First-principles data

We ran r2SCAN on Al3Si (Pm-3m, cubic) and found that its real part of the relative permittivity at 633 nm is -51 and its imaginary part of the dielectric constant at a wavelength of 633 nm is 38. We ran r2SCAN+rVV10 on C16H20Co3N14O12 (P-1, triclinic) and found that its E_f is -0.4 eV atom⁻¹. We ran r2SCAN on Nb6InBi (Pm-3) and found that its plasma frequency ωp is 3.25 eV, its root-mean-square Fermi velocity is 2.29 ×10⁵ m/s, its ρλ is 12.0 ×10⁻¹⁶ Ω m² and its spin polarization P of the electric current is -9 %. We ran r2SCAN with spin–orbit coupling on Rb2Hf6O13 (C2/m, monoclinic) and found that its spin-orbit-induced spin splitting in the valence band is 0.00 meV, its α (VB spin splitting) is 0.00 eV Å, its conduction-electron spin splitting is 0.00 meV and its conduction band spin splitting parameter αc is 0.00 eV Å.